Calculated properties

At the DFT-PBEsol level, an ultrathin sheet of BiPb₃Sb₅Te₁₂ shows a VBM depth below vacuum of 5.1 eV.

According to HSE06@PBE, Ag₃NbS₄ [P4̄3m, cubic] has a calculated energy band gap of 2.9 eV.

According to BLYP+D3(BJ), As₂BeSn [R3m, rhombohedral] (remark: doubtful) has an elastic tensor component C44 of 37.85 GPa, a Voigt-Reuss-Hill Poisson ratio ν_VRH of 0.304, a speed of sound (longitudinal, polycrystalline) of 5.578 km/s, a polycrystalline transverse sound velocity of 2.957 km/s and a θD from the mean sound velocity of 350.5 K.

According to DFT-PBE, C₂SiTi [P6₃mc, hexagonal] (remark: doubtful) has a direction-averaged optical dielectric constant of 12.77 and a polarization-averaged long-wavelength refractive index of 3.573.